| crystal | symmetry | system | theory | remark | result |
|---|---|---|---|---|---|
| monoclinic SnVSe₄ | C2/m, monoclinic | 2D sheet, 2 layers thick | DFT-r2SCAN | doubtful | spin polarization near E_F 63.97 % |
| (111)-oriented cubic Au₃Cr surface | Pm3̄m, cubic | d_slab = 4.7 Å | DFT-PBEsol | - | spin polarization near E_F 60.97 %; largest atomic spin magnetic moment 3.703 Bohr magnetons |
| cubic Al₄HfBa | F4̄3m, cubic | Ti on the Hf site (Ti(Hf)), 1 in every 4 substituted | DFT-PBE | - | spin polarization near E_F 6.57 % |
| Ni3Fe | - | (111) film, about 8 Å thick, with Co for the outermost Ni | DFT-PBE | doubtful | spin polarization near E_F -72.25 % |